- Fm-3m RbF(100) on Amm2 BaTiO3(100): r2SCAN+rVV10 with HSE06 band edges valence band lineup (RbF measured from BaTiO3) -2.55 eV, conduction band lineup (RbF measured from BaTiO3) 1.68 eV
- monoclinic Te2O5(10-1)/hexagonal BaAgSb(0001) heterojunction, lattice match 2: r2SCAN+rVV10 with HSE06 band edges valence band lineup (Te2O5 measured from BaAgSb) -3.35 eV, conduction band lineup (Te2O5 measured from BaAgSb) -0.375 eV
- Pbca HfO2(010) on R-3m Bi2Te2S(0001): r2SCAN+rVV10 with HSE06 band edges valence band lineup (HfO2 measured from Bi2Te2S) -2.83 eV, conduction band lineup (HfO2 measured from Bi2Te2S) 2.94 eV
- C2/c Li3TaO4(001) on Pm-3m SrTiO3(100): r2SCAN+rVV10 with HSE06 band edges valence band lineup (Li3TaO4 measured from SrTiO3) -0.612 eV, conduction band lineup (Li3TaO4 measured from SrTiO3) 2.21 eV